* TaSe (R$\bar{3}$m): HSE06 with spin-orbit coupling reciprocal-space spacing of the Weyl points (WPs) closest to the Fermi level with the HSE06 hybrid functional 0.00 Å⁻¹, log₁₀ of the HSE06 free-electron density n (cm⁻³) at 300 K 20.7